Simulation summary

At the DFT-LDA level, silver gallium indium oxide (Ag2GaInO4) in P-3m1 (remark: doubtful: it includes the strain energy of another functional's geometry) shows a formation energy of -1.35 eV per atom.
At the DFT-LDA level, ReCrB2 in Amm2 shows a formation energy of -0.43 eV per atom.
According to MACE-MPA-0 (machine-learned potential), titanium hafnium tungsten nitride (TiHfW2N4) in Pmm2 has a formation energy of -0.83 eV per atom.
According to DFT-LDA, Ta2Y2GeSi in P4mm has a formation energy of -0.66 eV per atom.
According to optB86b-vdW, calcium tin lead sulfide (Ca3Sn2PbS6) in C2/m (remark: doubtful: it includes the strain energy of another functional's geometry) has a formation energy of -1.49 eV per atom.
At the DFT (PBEsol) level, lithium tin phosphide (LiSnP) in R-3m shows a formation energy of -0.37 eV per atom.
At the DFT (r2SCAN) level, CaSiF6 in R-3 shows a formation energy of -3.77 eV per atom. When CaSiF6 (tetragonal) is measured, the formation enthalpy is -2824 kJ/mol (298.15 K).
According to DFT (r2SCAN), beryllium mercury sulfide (BeHg3S4) in P-43m has a formation energy of -0.41 eV per atom.
According to DFT (r2SCAN), hafnium gold tin nitride (Hf4AuSnN2) in P-6m2 has a formation energy of -1.15 eV per atom.
According to rMS-RPBEl, NbVPd2 in P4/mmm has a formation energy of -0.31 eV per atom.
According to hybrid DFT (HSE06), molybdenum zinc silicide (Mo6ZnSi) in Pm-3 has a formation energy of -0.16 eV per atom.
According to r²SCAN+rVV10+SOC, intermetallic Ag3Pt5 in Amm2 has a formation energy of 0.06 eV per atom.
At the DFT (PBEsol) level, Pt3Ti2ZrGeSi2 in Cm shows a formation energy of -0.98 eV per atom.
According to optB88-vdW, potassium lithium zirconium telluride (K2Li2ZrTe4) in C222 has a formation energy of -1.07 eV per atom.
At the SevenNet-0+D3(BJ) (machine-learned potential) level, gold indium telluride (AuInTe2) in P1 shows a formation energy of -0.20 eV per atom.
At the DFT (PBEsol) level, beryllium copper aluminum sulfide (Be2CuAlS4) in I-42m shows a formation energy of -0.95 eV per atom.